Simulation summary

According to r2SCAN, the barium calcium indium oxide BaCa2In6O12 [P-6] has a mean Ba Bader volume of 21.9 Å³, a mean Ca Bader volume of 11.5 Å³, a mean In Bader volume of 11.7 Å³ and a mean O Bader volume of 13.4 Å³.
At the r²SCAN+SOC level, the sodium scandium indium selenide Na2ScInSe4 [P2/m] shows a spin splitting ΔEVB of 0.00 meV, a spin-splitting parameter α of the valence band of 0.00 eV Å, a spin-splitting energy ΔE (CB) of 0.00 meV and a conduction-band spin-splitting coefficient α of 0.00 eV Å.
According to r²SCAN+rVV10, Cs3U2NpSe9 [P-3m1] has an intraband plasma frequency of 1.19 eV, a Fermi velocity vF (rms) of 2.31 ×10⁵ m/s, a figure of merit ρ0λ of 85.6 ×10⁻¹⁶ Ω m², a smallest principal plasma frequency of 1.00 eV, a maximum Drude plasma frequency of 1.28 eV and a resistivity × MFP along the best axis of 75.5 ×10⁻¹⁶ Ω m².
According to HSE06, CaFe2O4-type BaLa2O4 has a calculated minimum vertical gap between the valence and conduction bands of 4.62 eV and a bandgap calculated with spin–orbit coupling (SOC) of 4.50 eV.
At the HSE06 level, MgV3O(PO4)3 [P21] shows a calculated bandgap energy of 2.34 eV.
At the r²SCAN shifted to the HSE06 gap+SOC level, the rubidium indium neptunium oxide Rb2InNpO6 [Fm-3m] shows a direct-transition absorption coefficient α(589 nm) of 0.00 per μm and an ideal solar cell efficiency for a 0.5 μm thick absorber with direct absorption only of 10.8 %.
According to r2SCAN, Ba3BiSn2O9 [P-3m1] has a formation enthalpy of -2.28 eV per atom.
According to r2SCAN, intermetallic Cu2AuGa [I-4m2] has a partial DOS of Cu 3d states at EF per eV and Cu atom of 0.11, a partial DOS of Au 5d states at EF per eV and Au atom of 0.090, a partial DOS of Ga 4s states at EF per eV and Ga atom of 0.11 and a partial DOS of Ga 4p states at EF per eV and Ga atom of 0.44.